B on C's site next to B on C's site in 4H-SiC (P63mc) (4H polytype, charge -1, spin 1/2, on the quasi-cubic site of C and the quasi-cubic site of C, about Cs symmetry, nucleus: C with 4 Si at 1.88 to 1.91 Å, 3.1 Å from the atom with the most spin, mean of 2 alike) was studied in PBEsol on HSE06 geometries, where its isotropic HFCC for ¹³C equals 13.8 MHz, its b(¹³C) (where A∥ = a + 2b) equals 4.68 MHz and its integrated spin magnetization in the atom's Voronoi volume equals 0.046 electrons.

The recoil ejection of F from the surface of Si(111):H (1 H per top Si) + 0.9 HF/nm² (PKA: outermost F with 1 F–Si bond to the surface, E_PKA = 6.616 eV, direction: outward normal, cell: 1.15 nm², temperature: 0 K, one trajectory) was studied in r²SCAN molecular dynamics, where its sphere-integrated magnetic moment on the F after 6.88 fs equals 0.00 μ_B, its sphere-integrated magnetic moment on the F after 15.16 fs equals 0.00 μ_B, its sphere-integrated magnetic moment on the F after 24.16 fs equals 0.00 μ_B, its sphere-integrated magnetic moment on the F after 36.16 fs equals 0.45 μ_B, its sphere-integrated magnetic moment on the F after 51.16 fs equals 0.51 μ_B and its sphere-integrated magnetic moment on the F after 67.66 fs equals 0.54 μ_B.